DFT results

compound  space group  system  theory  remark  result
ZnS in the cubic F-43m structure with 6.25% of the Zn atoms replaced by Ga (1.6×10²¹ cm⁻³)  -  periodic array of neutral dopants, at the undoped r2SCAN lattice, no spin-orbit coupling  LAK on r2SCAN geometries  not checked against measurements  M_tot per dopant 1 μB; magnetic moment of the gallium atom 0.34 μB; mag. moment on the atoms bonded to Ga 0.37 μB
bare 4H-SiC(11-20)  -  etch step CF3I(g) → CF2 (near the surface, with no covalent bond to it) + F (on 1 Si) + I (on 1 C and 1 Si) (CF3I breaking its C-I bond), 1.07 nm² cell  ωB97M-V//r2SCAN+rVV10  not checked against measurements  adsorption energy before reaction (negative if bound) -0.86 eV; reaction energy from the separated reactants to the product -1.73 eV
ordered AlSb0.125As0.875  F-43m, cubic  Ge_As, an ordered alloy, on the 24g site with 4 Al neighbours at a mean 2.47 Å, with the pure elements as reservoirs  HSE06  not checked against measurements  midgap formation energy 1.74 eV; favoured charge state with the Fermi energy at the middle of the band gap -1 e; E_f(q = 0, E_F = E_VBM) 2.14 eV; E_f(q = -1, E_F = E_VBM) 2.57 eV
bare wurtzite ZnO(10-10)  -  ordered monolayer of the amine C18H39N (R-NH2 → RNH2*, R = octadecyl), 2.98 molecules per nm², 1 per cell  BEEF-vdW on rev-vdW-DF2 geometries  not checked against measurements  reaction energy per molecule relative to the uncoated surface and gas-phase molecules (negative = favorable) -2.24 eV
diffusion of the pair of substitutional Mo and a vacancy on Ni sites along the Σ5 (310)[001] symmetric tilt grain boundary in CsCl-type NiAl  -  -  PBEsol  not checked against measurements; a path might leave an antisite behind; may depend on the cell's width; a lower path may exist  migration activation energy E_a,m parallel to [1-30] 3.91 eV; lowest-direction migration energy relative to bulk -0.36 eV; migration barrier in the easiest direction minus the bulk's, plus the segregation energy -1.41 eV
ordered Hf0.5Zr0.5O2  Pc, monoclinic  Cr_Hf, polar orthorhombic phase, Hf and Zr in alternate (001) planes, charge 0, spin 1, about C1 symmetry, nucleus: O with 1 Cr at 1.96 Å, 1 Hf at 2.03 Å and 1 Zr at 2.15 Å, 1.96 Å from the atom with the most spin  PBEsol on HSE06 geometries  -  a_iso(¹⁷O) 1.57 MHz; electron–nuclear dipolar coupling constant T for ¹⁷O (A∥ = A_iso + 2T) 2.43 MHz; ¹⁷O quadrupolar coupling constant C_Q -3.03 MHz; site spin magnetisation (Voronoi-cell integration) 0.025 electrons
second transition state for Sc–O bond cleavage in Sc(OH)2(H2O)-OSc(OH)2(H2O) (Sc2O3 cluster model) by H3PO4 in aqueous solution  -  3 further explicit waters, etchant at 1 mol/L, a path on which the metal first binds the new group; at this point: Sc-O breaks and H transfer  ωB97M-V/SMD//B3LYP-D4  -  Wiberg bond index of the Sc–O bond to the leaving group 0.20; intrinsic atomic orbital (IAO) charge on the Sc center 1.32 e; IAO partial charge of the leaving oxygen atom -0.76 e
wurtzite GaN  P63mc  Cd on Ga's site next to Mg on Ga's site, charge -1, spin 1/2, about Cs symmetry, nucleus: N with 3 Ga at 1.91 to 1.92 Å and 1 Mg at 2.05 Å, 3.11 Å from the atom with the most spin  HSE06  -  isotropic part of the nitrogen-14 hyperfine tensor 4.59 MHz; nitrogen-14 anisotropic hyperfine parameter (A∥ − a)/2 2.81 MHz; C_Q(¹⁴N) -1.58 MHz; electric field gradient asymmetry parameter 0.09; site spin magnetisation (Voronoi-cell integration) 0.051 electrons; s-orbital spin population in the atom's PAW sphere 0.002 electrons